Computed values

## FrK3Br4 [No. 65]
B1WC results
computed direct band gap: 5.270 eV